DFT results

Within r2SCAN meta-GGA, Hf substituting for Nb in NbS [P3m1] (1 in 18) is found to have a ΔE<sub>sub</sub> of -1.08 eV.
Within HSE06 hybrid DFT, In<sub>Al</sub> in ordered CaGa<sub>0.5</sub>Al<sub>0.5</sub> [Cmcm, no. 63] (1 in every 8 substituted) (remark: doubtful: it includes the strain energy of another functional's geometry) is found to have a ΔE<sub>sub</sub> of -0.23 eV.
Tl<sub>Al</sub> in Zr<sub>3</sub>In<sub>2</sub>Al [P4/mmm, no. 123] (1 in every 4 substituted) was studied in N12 (remark: doubtful: it includes the strain energy of another functional's geometry), where its ΔE<sub>sub</sub> equals 0.90 eV.
Within MACE-MPA-0 (machine-learned potential), P<sub>C</sub> (next to 6 Hf) in Hf<sub>2</sub>Nb<sub>2</sub>WC<sub>5</sub> [R3m, no. 160] (1 in every 20 substituted) is found to have a ΔE<sub>sub</sub> of 0.85 eV.
Within r2SCAN meta-GGA, barium-site lutetium in Ba2 La1 O6 Ru1 [P-1, No. 2] (1-in-6 replacement) (remark: not the ground state) is found to have a ΔE<sub>sub</sub> of -0.26 eV.
Within r2SCAN meta-GGA, a substitutional vanadium impurity at the Ti site (site 1 of 2) in h-barium metatitanate (1 in every 6 substituted) (remark: doubtful: the cell's symmetry or starting geometry may have kept it from a lower structure) is found to have a ΔE<sub>sub</sub> of 2.36 eV.
Within HSE06 hybrid DFT, Bi<sub>Nb</sub> in Hf<sub>3</sub>NbN<sub>4</sub> [R-3m, no. 166] (1 in every 4 substituted) (remark: doubtful: it includes the strain energy of another functional's geometry) is found to have a ΔE<sub>sub</sub> of 6.82 eV.
Within r2SCAN meta-GGA, Ge<sub>Ti</sub> in perovskite Ti<sub>3</sub>AlC (1 in every 24 substituted) is found to have a ΔE<sub>sub</sub> of 3.13 eV.
Within HSE06 hybrid DFT, Zn<sub>Pd</sub> (next to 7 Mg, 6 Pd and 1 Sn) in Mg<sub>5</sub>Pd<sub>6</sub>Sn [P2/m, no. 10] (1 in every 12 substituted) (remark: doubtful: it includes the strain energy of another functional's geometry) is found to have a ΔE<sub>sub</sub> of 1.47 eV.
C<sub>B</sub> in Mo<sub>5</sub>B<sub>2</sub>P [Fmmm, no. 69] (1 in every 8 substituted) was studied in HSE06 hybrid DFT, where its ΔE<sub>sub</sub> equals 1.92 eV.
C<sub>N</sub> (site 2 of 4) in InGa<sub>3</sub>Al<sub>2</sub>N<sub>6</sub> [Pmm2, no. 25] (1 in every 12 substituted) was studied in r2SCAN meta-GGA, where its ΔE<sub>sub</sub> equals 3.88 eV.
Cd<sub>Sn</sub> in Sr<sub>2</sub>SnO<sub>4</sub> (distrontium stannate) [P4<sub>2</sub>/ncm, no. 138] (1 in every 4 substituted) was studied in SevenNet-0 (machine-learned potential), where its ΔE<sub>sub</sub> equals 4.83 eV.